Relaxed structures from a DFT study of Ge substituting for Al at the (112)[1-10] symmetric tilt grain boundary in θ-CuAl2

They can include metastable forms and reference structures, such as a clean host or a free molecule. Learned potentials proposed many of the starting structures, and made any amorphous part.

A periodic cell (Al91Cu46Ge), relaxed in r2SCAN with the first 26 atoms held:
138
Lattice="8.4873 4.8752 0 0 9.7504 0 0 0 24.1337" pbc="T T T"
Cu 2.206 10.492 0.028
Al 5.259 6.214 0.235
Cu 5.397 8.657 0.212
Al 5.373 11.349 0.301
Al 1.018 3.475 0.866
Al 1.043 8.431 1.056
Cu 7.33 7.245 1.544
Cu 3.241 7.186 1.645
Cu 7.439 12.091 1.563
Cu 3.236 2.311 1.651
Al 3.938 4.649 1.85
Al 6.684 4.675 1.794
Al 3.839 9.618 1.832
Al 6.823 9.653 1.849
Cu 1.075 7.252 22.241
Cu 5.279 7.357 22.188
Al 4.603 9.841 22.171
Cu 5.276 12.266 22.185
Cu 1.073 2.346 22.286
Al 7.438 8.477 22.813
Al 7.352 13.242 23.09
Al 3.236 3.047 23.456
Al 3.141 7.976 23.458
Al 8.261 5.855 23.911
Al 8.46 10.733 23.936
Cu 2.489 5.522 24.067
Al 1.082 1.111 2.407
Al 1.133 5.883 2.393
Al 5.322 7.299 3.089
Al 5.345 12.127 3.074
Cu 7.448 6.042 3.744
Al 2.417 3.539 3.82
Cu 3.233 6.007 3.818
Al 2.441 8.409 3.831
Al 8.249 8.43 3.789
Cu 3.209 10.89 3.827
Cu 7.499 10.925 3.79
Al 8.26 13.331 3.763
Al 5.35 4.733 4.465
Al 5.35 9.623 4.473
Al 1.089 1.229 5.223
Al 1.12 6.098 5.226
Cu 7.47 4.842 5.848
Al 6.716 12.167 5.828
Al 3.987 2.388 5.86
Cu 3.233 4.81 5.912
Al 3.994 7.256 5.904
Al 6.711 7.283 5.866
Cu 3.235 9.705 5.913
Cu 7.465 9.725 5.873
Al 1.099 3.576 6.534
Al 1.106 8.448 6.527
Al 5.36 4.927 7.299
Al 5.353 9.799 7.312
Al 8.241 6.131 7.932
Al 8.329 11 7.92
Cu 7.474 13.384 7.949
Cu 3.239 3.609 8.003
Al 2.488 6.066 8.005
Cu 3.236 8.497 7.998
Cu 7.474 8.529 7.961
Al 2.4 10.942 7.983
Al 5.357 7.256 8.644
Ge 5.37 12.075 8.566
Al 1.103 3.7 9.331
Al 1.092 8.68 9.313
Al 6.748 4.992 9.882
Al 6.822 9.86 9.898
Cu 3.212 2.355 10.115
Al 3.885 4.804 10.117
Cu 3.202 7.269 10.136
Al 3.894 9.683 10.064
Cu 7.431 7.371 10.194
Cu 7.418 12.282 10.221
Al 1.051 6.155 10.76
Al 1.145 1.372 11.025
Al 5.342 6.68 11.404
Al 5.258 11.571 11.381
Al 0.068 3.889 11.878
Al 0.218 8.771 11.851
Cu 6.265 4.128 12.097
Cu 6.045 9.109 12.057
Cu 3.093 5.955 12.284
Al 3.221 8.394 12.334
Al 3.131 3.273 12.37
Al 7.466 11.151 12.945
Al 7.445 6.202 13.106
Cu 1.059 2.53 13.637
Cu 1.149 7.374 13.612
Cu 5.247 7.44 13.731
Cu 5.25 12.312 13.721
Al 1.675 4.971 13.928
Al 4.647 5.01 13.912
Al 1.794 9.948 13.866
Al 4.539 9.977 13.932
Al 7.359 8.74 14.472
Al 7.393 13.521 14.476
Al 3.146 2.497 15.151
Al 3.16 7.331 15.168
Al 0.231 1.297 15.839
Cu 1.027 8.582 15.811
Cu 0.998 3.692 15.868
Cu 5.266 3.732 15.91
Al 0.232 6.194 15.853
Al 6.047 6.221 15.906
Cu 5.255 8.623 15.897
Al 6.059 11.092 15.902
Al 3.137 5.01 16.54
Al 3.135 9.889 16.533
Al 7.371 8.53 17.297
Al 7.389 13.401 17.292
Al 1.785 2.462 17.939
Cu 1.016 4.907 17.936
Al 1.773 7.345 17.931
Cu 1.012 9.779 17.914
Cu 5.256 4.936 17.979
Al 4.486 7.377 17.975
Cu 5.257 9.819 17.985
Al 4.488 12.25 17.975
Al 7.385 6.184 18.592
Al 7.386 11.057 18.601
Al 3.137 4.848 19.376
Al 3.129 9.727 19.36
Cu 1.005 1.229 20.015
Al 0.205 3.609 19.995
Cu 1.006 6.109 20.015
Al 0.218 8.494 19.999
Al 6.041 3.68 20.056
Cu 5.262 6.148 20.056
Al 6.031 8.563 20.07
Cu 5.261 11.011 20.074
Al 3.126 2.499 20.691
Al 3.132 7.388 20.686
Al 7.385 5.938 21.379
Al 7.397 10.926 21.402
Al 1.726 4.747 21.912
Al 1.753 9.655 21.925
Al 4.544 4.926 22.081

A periodic cell (Al91Cu46Ge), relaxed in r2SCAN with the first 26 atoms held:
138
Lattice="8.4873 4.8752 0 0 9.7504 0 0 0 24.1337" pbc="T T T"
Cu 2.206 10.492 0.028
Al 5.259 6.214 0.235
Cu 5.397 8.657 0.212
Al 5.373 11.349 0.301
Al 1.018 3.475 0.866
Al 1.043 8.431 1.056
Cu 7.33 7.245 1.544
Cu 3.241 7.186 1.645
Cu 7.439 12.091 1.563
Cu 3.236 2.311 1.651
Al 3.938 4.649 1.85
Al 6.684 4.675 1.794
Al 3.839 9.618 1.832
Al 6.823 9.653 1.849
Cu 1.075 7.252 22.241
Cu 5.279 7.357 22.188
Al 4.603 9.841 22.171
Cu 5.276 12.266 22.185
Cu 1.073 2.346 22.286
Al 7.438 8.477 22.813
Al 7.352 13.242 23.09
Al 3.236 3.047 23.456
Al 3.141 7.976 23.458
Al 8.261 5.855 23.911
Al 8.46 10.733 23.936
Cu 2.489 5.522 24.067
Al 1.085 1.109 2.406
Al 1.129 5.88 2.393
Al 5.322 7.291 3.087
Al 5.344 12.124 3.074
Cu 7.45 6.035 3.74
Al 2.419 3.531 3.824
Cu 3.228 6 3.814
Al 2.437 8.402 3.823
Al 8.25 8.423 3.783
Cu 3.218 10.891 3.832
Cu 7.488 10.924 3.796
Al 8.252 13.323 3.768
Al 5.347 4.728 4.458
Al 5.348 9.609 4.464
Al 1.091 1.216 5.215
Al 1.112 6.086 5.221
Cu 7.469 4.834 5.842
Al 3.993 2.371 5.899
Cu 3.224 4.801 5.904
Al 3.993 7.242 5.893
Al 6.71 7.269 5.858
Cu 3.225 9.685 5.898
Cu 7.466 9.707 5.864
Al 6.699 12.153 5.865
Al 1.097 3.557 6.524
Al 1.097 8.431 6.515
Al 5.351 4.892 7.283
Al 5.346 9.77 7.3
Al 8.265 6.117 7.926
Cu 7.478 8.5 7.943
Al 8.277 11.006 7.919
Cu 7.475 13.383 7.942
Cu 3.221 3.605 7.994
Al 2.45 6.058 7.986
Cu 3.222 8.47 7.974
Al 2.443 10.941 7.979
Al 5.35 7.224 8.61
Al 5.351 12.114 8.62
Al 1.087 3.681 9.32
Al 1.097 8.683 9.295
Al 6.721 4.958 9.847
Al 6.751 9.869 9.827
Al 3.942 9.69 9.995
Cu 3.208 2.351 10.118
Al 3.882 4.781 10.076
Cu 3.204 7.262 10.111
Cu 7.407 7.358 10.179
Cu 7.401 12.266 10.219
Al 1.045 6.136 10.712
Al 1.137 1.375 11.022
Al 5.332 6.634 11.384
Al 5.238 11.556 11.394
Al 0.038 3.887 11.849
Al 0.226 8.759 11.823
Cu 6.017 9.079 11.98
Cu 6.28 4.108 12.086
Cu 3.077 5.946 12.258
Al 3.231 8.395 12.295
Al 3.111 3.288 12.364
Al 7.474 11.15 12.906
Al 7.443 6.195 13.083
Cu 1.042 2.533 13.629
Cu 1.147 7.394 13.608
Cu 5.26 7.447 13.704
Cu 5.244 12.314 13.721
Al 1.773 9.935 13.818
Al 1.613 4.997 13.881
Al 4.675 5.034 13.869
Al 4.582 9.959 13.88
Al 7.362 8.743 14.456
Al 7.398 13.52 14.466
Al 3.166 7.352 15.142
Ge 3.136 2.467 15.16
Al 0.182 1.295 15.835
Cu 1.043 8.61 15.803
Cu 1.001 3.696 15.859
Cu 5.261 3.732 15.898
Al 0.264 6.21 15.857
Al 6.016 6.228 15.895
Cu 5.249 8.644 15.877
Al 6.107 11.087 15.891
Al 3.134 5.036 16.524
Al 3.138 9.926 16.522
Al 7.37 8.547 17.289
Al 7.393 13.418 17.285
Cu 1.021 4.916 17.932
Al 1.778 7.363 17.932
Cu 1.02 9.805 17.905
Al 1.775 2.484 17.976
Cu 5.252 4.939 17.969
Al 4.487 7.391 17.967
Cu 5.252 9.84 17.97
Al 4.495 12.267 18.01
Al 7.379 6.197 18.588
Al 7.392 11.07 18.596
Al 3.137 4.852 19.37
Al 3.13 9.738 19.354
Cu 0.998 1.232 20.021
Al 0.2 3.618 20
Cu 1.01 6.118 20.013
Al 0.221 8.503 19.996
Al 6.044 3.687 20.059
Cu 5.257 6.154 20.051
Al 6.028 8.568 20.063
Cu 5.268 11.01 20.077
Al 3.128 2.501 20.696
Al 3.132 7.397 20.683
Al 7.38 5.945 21.378
Al 7.399 10.93 21.401
Al 1.726 4.749 21.912
Al 1.756 9.656 21.925
Al 4.547 4.928 22.081

A periodic cell (Al91Cu46Ge), relaxed in r2SCAN with the first 26 atoms held:
138
Lattice="8.4873 4.8752 0 0 9.7504 0 0 0 24.1337" pbc="T T T"
Cu 2.206 10.492 0.028
Al 5.259 6.214 0.235
Cu 5.397 8.657 0.212
Al 5.373 11.349 0.301
Al 1.018 3.475 0.866
Al 1.043 8.431 1.056
Cu 7.33 7.245 1.544
Cu 3.241 7.186 1.645
Cu 7.439 12.091 1.563
Cu 3.236 2.311 1.651
Al 3.938 4.649 1.85
Al 6.684 4.675 1.794
Al 3.839 9.618 1.832
Al 6.823 9.653 1.849
Cu 1.075 7.252 22.241
Cu 5.279 7.357 22.188
Al 4.603 9.841 22.171
Cu 5.276 12.266 22.185
Cu 1.073 2.346 22.286
Al 7.438 8.477 22.813
Al 7.352 13.242 23.09
Al 3.236 3.047 23.456
Al 3.141 7.976 23.458
Al 8.261 5.855 23.911
Al 8.46 10.733 23.936
Cu 2.489 5.522 24.067
Al 1.084 1.108 2.406
Al 1.129 5.879 2.393
Al 5.322 7.294 3.087
Al 5.344 12.124 3.076
Cu 7.449 6.038 3.741
Al 2.419 3.534 3.823
Cu 3.227 6.003 3.815
Al 2.437 8.405 3.824
Al 8.248 8.426 3.784
Cu 3.217 10.894 3.833
Cu 7.487 10.928 3.796
Al 8.252 13.326 3.766
Al 5.346 4.731 4.457
Al 5.346 9.611 4.465
Al 1.089 1.226 5.217
Al 1.111 6.093 5.221
Cu 7.468 4.843 5.842
Al 3.989 2.376 5.9
Cu 3.222 4.805 5.903
Al 3.989 7.249 5.896
Al 6.702 7.278 5.856
Cu 3.22 9.69 5.899
Cu 7.463 9.714 5.862
Al 6.693 12.159 5.862
Al 1.09 3.567 6.533
Al 1.099 8.438 6.517
Al 5.346 4.903 7.283
Al 5.343 9.773 7.299
Al 8.261 6.129 7.927
Cu 7.472 8.512 7.942
Al 8.284 11.021 7.907
Cu 7.473 13.394 7.936
Cu 3.208 3.616 7.994
Al 2.451 6.066 7.987
Cu 3.222 8.476 7.983
Al 2.438 10.947 7.975
Al 5.344 7.232 8.618
Al 5.344 12.127 8.608
Al 1.072 3.706 9.347
Al 1.098 8.695 9.304
Al 6.721 4.965 9.844
Al 6.776 9.9 9.828
Al 3.939 9.711 9.99
Cu 3.19 2.359 10.107
Al 3.871 4.785 10.077
Cu 3.199 7.264 10.118
Cu 7.388 7.37 10.162
Cu 7.41 12.293 10.206
Al 1.018 6.131 10.758
Al 1.109 1.41 11.05
Al 5.352 6.593 11.424
Al 5.241 11.604 11.371
Al 0.238 8.77 11.837
Cu 5.757 9.088 11.827
Al 8.421 8.758 11.894
Cu 6.3 4.131 12.103
Cu 3.072 5.93 12.235
Al 3.218 8.377 12.313
Al 3.103 3.272 12.355
Al 7.45 11.142 12.909
Al 7.44 6.183 13.197
Cu 1.053 2.536 13.621
Cu 1.151 7.359 13.611
Cu 5.282 7.476 13.717
Cu 5.251 12.31 13.711
Al 1.726 4.975 13.943
Al 4.66 5.026 13.882
Al 1.78 9.941 13.851
Al 4.496 9.992 13.91
Ge 7.366 8.905 14.503
Al 7.408 13.477 14.475
Al 3.138 2.502 15.143
Al 3.177 7.34 15.154
Cu 1.047 8.586 15.815
Al 0.244 1.274 15.851
Cu 0.996 3.686 15.869
Cu 5.255 3.739 15.897
Al 0.261 6.219 15.873
Al 6.037 6.203 15.909
Cu 5.248 8.631 15.888
Al 6.047 11.12 15.906
Al 3.138 5.024 16.537
Al 3.135 9.902 16.537
Al 7.371 8.522 17.324
Al 7.388 13.409 17.29
Al 1.783 2.463 17.942
Cu 1.019 4.912 17.935
Al 1.793 7.35 17.939
Cu 1.015 9.775 17.923
Cu 5.254 4.931 17.978
Al 4.495 7.382 17.971
Cu 5.264 9.826 17.976
Al 4.475 12.256 17.975
Al 7.385 6.175 18.599
Al 7.39 11.068 18.596
Al 3.137 4.848 19.378
Al 3.135 9.727 19.36
Cu 1.006 1.233 20.017
Al 0.206 3.611 20
Cu 1.006 6.111 20.017
Al 0.222 8.495 20.004
Al 6.037 3.681 20.057
Cu 5.262 6.151 20.054
Al 6.031 8.567 20.07
Cu 5.263 11.012 20.071
Al 3.128 2.5 20.693
Al 3.133 7.39 20.686
Al 7.384 5.939 21.382
Al 7.397 10.927 21.403
Al 1.727 4.747 21.913
Al 1.761 9.657 21.922
Al 4.538 4.928 22.076

A slab (Al91Cu46Ge), relaxed in r2SCAN with the first 26 atoms held:
138
Lattice="8.4873 4.8752 0 0 9.7504 0 0 0 36.73" pbc="T T F"
Al 4.653 9.861 16.33
Cu 5.326 12.283 16.344
Cu 1.134 2.365 16.442
Cu 1.128 7.278 16.404
Cu 5.34 7.372 16.353
Al 7.498 8.501 16.944
Al 7.402 13.268 17.236
Al 3.289 3.054 17.622
Al 3.202 7.982 17.62
Al 0.022 5.878 18.091
Al 8.321 5.877 18.073
Cu 2.542 5.522 18.235
Cu 2.274 10.495 18.33
Al 5.314 6.227 18.544
Cu 5.461 8.673 18.502
Al 5.428 11.358 18.605
Al 1.071 3.484 19.176
Al 1.094 8.432 19.334
Cu 7.394 7.242 19.864
Cu 7.496 12.094 19.878
Cu 3.29 2.313 19.969
Cu 3.291 7.186 19.957
Al 6.75 4.679 20.083
Al 3.899 9.619 20.14
Al 6.899 9.654 20.135
Al 3.986 4.658 20.159
Ge 3.208 8.412 6.472
Al 3.2 3.498 6.959
Cu 3.2 6.104 7.153
Al 7.556 6.228 7.537
Al 7.324 11.1 7.532
Al 1.137 4.966 7.658
Al 5.25 4.972 7.69
Cu 1.118 7.431 7.817
Cu 5.284 7.438 7.831
Cu 1.149 2.528 7.909
Cu 5.253 12.284 7.921
Al 1.75 9.92 7.973
Al 4.642 9.925 7.994
Al 7.396 8.648 8.605
Al 7.486 13.519 8.597
Al 3.202 7.451 9.31
Al 3.204 2.401 9.46
Cu 1.101 3.787 9.996
Cu 5.304 3.792 10.017
Al 0.349 6.225 10.019
Al 6.05 6.241 10.042
Cu 1.057 8.624 10.03
Al 0.307 1.352 10.066
Cu 5.335 8.635 10.06
Al 6.094 11.113 10.084
Al 3.201 5.093 10.651
Al 3.194 9.832 10.718
Al 7.447 8.581 11.437
Al 7.432 13.455 11.437
Al 1.839 2.515 12.093
Cu 1.085 4.952 12.091
Cu 5.309 4.967 12.12
Al 1.841 7.394 12.101
Al 4.544 7.409 12.127
Cu 1.061 9.826 12.115
Al 4.558 12.285 12.117
Cu 5.325 9.845 12.155
Al 7.437 6.231 12.749
Al 7.443 11.103 12.755
Al 3.196 4.878 13.523
Al 3.191 9.736 13.525
Al 0.259 3.65 14.148
Cu 1.066 1.272 14.183
Al 6.095 3.709 14.21
Cu 1.059 6.144 14.174
Cu 5.323 6.171 14.211
Al 0.268 8.527 14.171
Al 6.089 8.587 14.232
Cu 5.316 11.041 14.23
Al 3.188 2.531 14.854
Al 3.192 7.406 14.858
Al 7.44 5.957 15.543
Al 7.452 10.953 15.56
Al 1.783 4.774 16.07
Al 1.815 9.682 16.088
Al 4.598 4.947 16.24
Al 1.145 1.105 20.708
Al 1.187 5.895 20.693
Al 5.377 7.289 21.394
Al 5.403 12.125 21.387
Cu 7.51 6.039 22.041
Al 2.466 3.541 22.136
Cu 3.277 6.015 22.137
Al 2.49 8.416 22.136
Al 8.303 8.424 22.086
Cu 7.553 10.93 22.089
Al 8.314 13.327 22.069
Cu 3.272 10.902 22.159
Al 5.396 4.735 22.74
Al 5.398 9.607 22.74
Al 1.137 1.231 23.54
Al 1.155 6.107 23.551
Cu 7.526 4.836 24.131
Al 6.742 7.263 24.149
Cu 7.527 9.707 24.148
Al 6.743 12.142 24.149
Cu 3.246 4.811 24.216
Cu 3.246 9.69 24.222
Al 4.004 2.394 24.256
Al 4.003 7.267 24.251
Al 1.147 3.57 24.907
Al 1.148 8.45 24.906
Al 5.361 4.921 25.486
Al 5.361 9.794 25.487
Al 8.35 6.106 26.234
Cu 7.502 8.461 26.217
Al 8.348 10.982 26.242
Cu 7.505 13.341 26.209
Cu 3.231 3.639 26.36
Al 2.529 6.094 26.35
Cu 3.234 8.514 26.359
Al 2.533 10.968 26.355
Al 5.31 7.293 26.991
Al 5.311 12.173 26.989
Al 1.041 3.645 27.78
Al 6.479 5.004 27.847
Al 1.042 8.519 27.777
Al 6.472 9.878 27.85
Cu 7.358 7.356 28.541
Cu 7.358 12.231 28.537
Cu 3.261 2.389 28.593
Al 3.434 4.829 28.61
Cu 3.258 7.264 28.592
Al 3.431 9.702 28.618
Al 1.008 1.219 28.951
Al 1.007 6.095 28.954
Cu 5.365 3.726 29.605
Cu 5.364 8.602 29.611
Al 5.34 6.231 29.93
Al 5.34 11.106 29.937
Al 7.641 4.587 30.188
Al 7.637 9.472 30.195

A slab (Al91Cu46Ge), relaxed in r2SCAN with the first 26 atoms held:
138
Lattice="8.4873 4.8752 0 0 9.7504 0 0 0 36.73" pbc="T T F"
Al 4.653 9.861 16.33
Cu 5.326 12.283 16.344
Cu 1.134 2.365 16.442
Cu 1.128 7.278 16.404
Cu 5.34 7.372 16.353
Al 7.498 8.501 16.944
Al 7.402 13.268 17.236
Al 3.289 3.054 17.622
Al 3.202 7.982 17.62
Al 0.022 5.878 18.091
Al 8.321 5.877 18.073
Cu 2.542 5.522 18.235
Cu 2.274 10.495 18.33
Al 5.314 6.227 18.544
Cu 5.461 8.673 18.502
Al 5.428 11.358 18.605
Al 1.071 3.484 19.176
Al 1.094 8.432 19.334
Cu 7.394 7.242 19.864
Cu 7.496 12.094 19.878
Cu 3.29 2.313 19.969
Cu 3.291 7.186 19.957
Al 6.75 4.679 20.083
Al 3.899 9.619 20.14
Al 6.899 9.654 20.135
Al 3.986 4.658 20.159
Al 3.208 8.316 6.539
Al 3.202 3.482 6.976
Cu 3.2 6.044 7.181
Al 7.557 6.231 7.543
Al 7.325 11.103 7.538
Al 1.129 4.963 7.658
Al 5.26 4.97 7.692
Cu 1.135 7.437 7.791
Cu 5.271 7.444 7.805
Cu 1.138 2.539 7.919
Cu 5.265 12.295 7.931
Al 1.754 9.946 7.955
Al 4.642 9.95 7.976
Al 7.392 8.649 8.604
Al 7.492 13.52 8.595
Al 3.205 7.399 9.347
Al 3.206 2.401 9.47
Cu 1.095 3.79 10.003
Cu 5.313 3.797 10.025
Al 0.335 6.222 10.021
Al 6.065 6.239 10.046
Cu 1.069 8.617 10.008
Cu 5.327 8.628 10.041
Al 0.317 1.348 10.062
Al 6.085 11.11 10.08
Al 3.203 5.059 10.678
Al 3.196 9.834 10.71
Al 7.443 8.581 11.436
Al 7.438 13.454 11.435
Al 1.839 2.515 12.096
Cu 1.077 4.949 12.101
Cu 5.317 4.964 12.131
Al 1.844 7.391 12.086
Al 4.542 7.406 12.113
Cu 1.065 9.822 12.105
Cu 5.324 9.842 12.147
Al 4.559 12.285 12.12
Al 7.441 6.229 12.747
Al 7.442 11.1 12.753
Al 3.197 4.882 13.524
Al 3.192 9.728 13.517
Al 0.258 3.646 14.148
Cu 1.067 1.269 14.181
Al 6.098 3.706 14.208
Cu 1.062 6.146 14.174
Cu 5.325 6.173 14.214
Al 0.273 8.527 14.163
Al 6.088 8.588 14.227
Cu 5.316 11.037 14.231
Al 3.189 2.525 14.851
Al 3.194 7.408 14.864
Al 7.442 5.95 15.543
Al 7.454 10.951 15.558
Al 1.782 4.773 16.069
Al 1.818 9.681 16.084
Al 4.6 4.946 16.24
Al 1.146 1.104 20.706
Al 1.181 5.891 20.698
Al 5.38 7.3 21.39
Al 5.403 12.116 21.379
Cu 7.511 6.04 22.043
Al 2.467 3.535 22.115
Cu 3.281 6.022 22.123
Al 2.497 8.419 22.144
Al 8.296 8.425 22.093
Cu 7.545 10.92 22.11
Al 8.315 13.322 22.068
Cu 3.275 10.894 22.157
Al 5.402 4.733 22.718
Al 5.401 9.604 22.794
Al 1.149 1.197 23.535
Al 1.155 6.102 23.55
Cu 7.53 4.828 24.124
Al 4.032 2.382 24.23
Cu 3.253 4.812 24.177
Al 4.018 7.263 24.238
Al 6.75 7.259 24.185
Cu 3.288 9.685 24.236
Cu 7.514 9.691 24.187
Al 6.75 12.132 24.157
Al 1.134 3.557 24.789
Al 1.183 8.446 24.871
Al 5.379 4.876 25.468
Al 5.396 9.778 25.65
Al 8.362 6.093 26.222
Cu 7.564 13.317 26.184
Cu 3.274 3.623 26.285
Al 2.484 6.068 26.295
Cu 7.457 8.483 26.303
Al 8.238 10.927 26.303
Al 2.581 10.954 26.346
Cu 3.263 8.503 26.373
Al 5.348 7.222 26.928
Al 5.375 12.163 26.938
Al 1.131 3.528 27.467
Al 1.042 8.562 27.733
Al 6.525 4.917 27.838
Al 3.518 4.786 28.525
Cu 3.301 7.217 28.528
Cu 7.384 7.178 28.523
Cu 3.254 2.381 28.625
Al 7.36 9.643 28.6
Cu 7.44 12.224 28.554
Al 3.294 9.661 28.68
Al 1.138 6.108 28.848
Al 1.026 1.201 29.109
Cu 5.331 8.539 29.298
Cu 5.405 3.68 29.605
Al 5.355 11.047 29.555
Al 5.357 6.197 29.878
Ge 1.182 3.725 30.05
Al 7.619 4.605 30.243

A slab (Al91Cu46Ge), relaxed in r2SCAN with the first 26 atoms held:
138
Lattice="8.4873 4.8752 0 0 9.7504 0 0 0 36.73" pbc="T T F"
Al 4.653 9.861 16.33
Cu 5.326 12.283 16.344
Cu 1.134 2.365 16.442
Cu 1.128 7.278 16.404
Cu 5.34 7.372 16.353
Al 7.498 8.501 16.944
Al 7.402 13.268 17.236
Al 3.289 3.054 17.622
Al 3.202 7.982 17.62
Al 0.022 5.878 18.091
Al 8.321 5.877 18.073
Cu 2.542 5.522 18.235
Cu 2.274 10.495 18.33
Al 5.314 6.227 18.544
Cu 5.461 8.673 18.502
Al 5.428 11.358 18.605
Al 1.071 3.484 19.176
Al 1.094 8.432 19.334
Cu 7.394 7.242 19.864
Cu 7.496 12.094 19.878
Cu 3.29 2.313 19.969
Cu 3.291 7.186 19.957
Al 6.75 4.679 20.083
Al 3.899 9.619 20.14
Al 6.899 9.654 20.135
Al 3.986 4.658 20.159
Al 3.204 8.316 6.54
Al 3.199 3.481 6.975
Cu 3.197 6.043 7.178
Al 7.554 6.231 7.541
Al 7.322 11.103 7.539
Al 1.127 4.963 7.658
Al 5.258 4.97 7.69
Cu 1.132 7.436 7.791
Cu 5.269 7.444 7.805
Cu 1.136 2.539 7.92
Cu 5.263 12.295 7.931
Al 1.75 9.946 7.954
Al 4.639 9.95 7.977
Al 7.39 8.648 8.604
Al 7.49 13.52 8.594
Al 3.203 7.396 9.347
Al 3.203 2.401 9.47
Cu 1.093 3.791 10.004
Cu 5.311 3.797 10.024
Al 0.333 6.223 10.022
Al 6.064 6.239 10.044
Cu 1.067 8.617 10.008
Cu 5.325 8.627 10.041
Al 0.315 1.348 10.061
Al 6.083 11.11 10.081
Al 3.2 5.059 10.681
Al 3.194 9.833 10.709
Al 7.44 8.58 11.436
Al 7.438 13.454 11.434
Al 1.838 2.515 12.095
Cu 1.074 4.948 12.102
Cu 5.317 4.963 12.13
Al 1.841 7.39 12.087
Al 4.541 7.405 12.113
Cu 1.064 9.822 12.104
Cu 5.321 9.842 12.147
Al 4.558 12.285 12.12
Al 7.439 6.229 12.747
Al 7.44 11.101 12.753
Al 3.195 4.884 13.523
Al 3.19 9.728 13.517
Cu 1.066 1.269 14.18
Al 0.257 3.646 14.15
Al 6.098 3.706 14.209
Cu 1.059 6.146 14.175
Cu 5.324 6.173 14.212
Al 0.271 8.528 14.163
Al 6.085 8.587 14.226
Cu 5.314 11.038 14.231
Al 3.188 2.527 14.852
Al 3.193 7.407 14.862
Al 7.442 5.951 15.543
Al 7.452 10.95 15.559
Al 1.782 4.774 16.07
Al 1.819 9.682 16.083
Al 4.6 4.947 16.241
Al 1.145 1.102 20.706
Al 1.187 5.895 20.692
Al 5.376 7.293 21.393
Al 5.402 12.125 21.383
Cu 7.509 6.04 22.04
Al 2.47 3.541 22.138
Cu 3.279 6.017 22.134
Al 2.489 8.418 22.135
Al 8.304 8.425 22.087
Cu 7.551 10.93 22.094
Al 8.315 13.327 22.07
Cu 3.274 10.902 22.158
Al 5.398 4.733 22.739
Al 5.398 9.608 22.755
Al 1.139 1.226 23.531
Al 1.162 6.107 23.544
Cu 7.529 4.832 24.125
Cu 7.526 9.7 24.149
Cu 3.258 4.811 24.214
Al 4.003 7.272 24.246
Al 6.739 7.26 24.152
Cu 3.257 9.695 24.224
Al 6.742 12.136 24.162
Al 4.004 2.392 24.259
Al 1.16 3.564 24.89
Al 1.156 8.455 24.907
Al 5.372 4.921 25.49
Al 5.382 9.778 25.538
Al 8.363 6.091 26.222
Cu 7.512 8.445 26.216
Al 8.36 10.988 26.189
Cu 7.514 13.343 26.215
Al 2.544 6.099 26.335
Cu 3.251 3.645 26.367
Cu 3.241 8.517 26.358
Al 2.548 10.973 26.352
Al 5.321 7.31 26.991
Al 5.342 12.147 26.988
Al 1.049 3.605 27.742
Al 6.481 5.01 27.847
Al 1.036 8.506 27.786
Al 6.679 9.862 27.94
Cu 3.261 2.39 28.587
Al 3.347 4.834 28.639
Cu 3.237 7.264 28.583
Cu 7.345 7.336 28.558
Al 3.391 9.698 28.607
Cu 7.337 12.288 28.591
Al 0.993 1.209 28.943
Al 0.917 6.04 28.895
Cu 5.318 3.769 29.591
Cu 5.35 8.616 29.572
Al 5.28 6.25 29.9
Al 5.265 11.152 29.862
Al 7.568 4.699 30.233
Ge 7.445 9.804 30.41
